Calculated properties

Compound & System & Theory & Remark & H binding energy (positive if bound) relative to interstitial H 5.3 Å into amorphous SiO2, Fermi level at mid-gap of Si [eV] & Hydrogen binding energy relative to the interstitial 5.3 Å inside amorphous SiO2, with the Fermi level at the silicon conduction band minimum (positive if bound) [eV] \\
\hline
O dangling bond (backed by one Si) with added H near the interface of SiO2 on Si(111) & a-SiO2 side of interface 1, d = 4.2 Å & DFT-r2SCAN & one site in one model; the defect moves or rebonds away from this site; its rebonding leaves an atom further out short of a bond; a lower structure may be missing; the same calculation in HSE06 missed its lab check & 1.90 & 2.25 \\